Simulation summary

At the r2SCAN+rVV10 level, the etch step CF4(g) → CF3 (on 1 Si) + F (on 1 Si) (CF4 breaking its C-F bond) on unpassivated Si(100) surface, p(2×2) reconstruction with buckled dimers (A = 1.18 nm² per surface cell) shows a zero-point vibrational energy correction to the barrier from the adsorbed state of -0.05 eV, a ZPE(TS) − ZPE(separated reactants) of -0.04 eV, a zero-point vibrational energy correction to the adsorption energy before reaction of 0.01 eV and a zero-point contribution to the reaction energy, referenced to the separated reactants and taken to the product of -0.01 eV.